TiHfBa2O6 (Fm-3m, no. 225) by r2SCAN => V/N 13.6 Å^3/atom
TlSc31O32(O2)16 (Cm) by r2SCAN => V/N 10.6 Å^3/atom
Cd16Hg16O31Se (Cm, no. 8) by r²SCANh => V/N 16.4 Å^3/atom
cesium tetratellurite (I-42d, no. 122) by LAK => V/N 20.6 Å^3/atom
Sb8S3 (R-3m, no. 166) by r²SCAN+rVV10 => V/N 27.8 Å^3/atom
Co5Fe (Cmmm, no. 65) by r2SCAN => V/N 11.1 Å^3/atom
Zn4HgSe5 (I-4, no. 82) by r²SCAN+rVV10 => V/N 23.6 Å^3/atom
FeB2O4 (P-1, no. 2) by r²SCAN+U => V/N 8.1 Å^3/atom
MgBe4Te5 (P3m1) by r²SCAN+rVV10 => V/N 24.4 Å^3/atom
PbMg7C8O24 (R-3, no. 148), no spin by r²SCAN+U => V/N 9.9 Å^3/atom
GaNiLa2 (P21/m, no. 11) by r2SCAN => V/N 25.0 Å^3/atom
AgBa6O2 (C2/c, no. 15) by r²SCAN+rVV10 => V/N 44.7 Å^3/atom
ZrScC2 (R-3m, no. 166) by r2SCAN => V/N 13.0 Å^3/atom
CaBi4O9 (Cmc21) by r2SCAN => V/N 14.5 Å^3/atom
MgZnS2 (Pna21) by r2SCAN => V/N 21.1 Å^3/atom
InSbTe3 (R3m, no. 160) by r²SCANh => V/N 33.3 Å^3/atom
Ba15AgSn8Te24 (P1) by HSEsol => V/N 39.5 Å^3/atom
perovskite YGaO3 (Pnma) by r2SCAN => V/N 11.0 Å^3/atom
AcHf2N3 (Immm) by r2SCAN => V/N 14.8 Å^3/atom
CuPtBa2 (P63/mmc, no. 194) by vdW-DF-cx => V/N 34.7 Å^3/atom
ZnFeB4C16N16 (P-3m1) by r²SCAN+rVV10 => V/N 14.4 Å^3/atom
Bi2Mg3O (Cmcm, no. 63) by r²SCAN+rVV10 => V/N 21.5 Å^3/atom
InGa7Sb8 (F-43m) by r2SCAN => V/N 29.6 Å^3/atom
TiGa7Ag8O16 (R-3m, no. 166) by HSE06 => V/N 12.2 Å^3/atom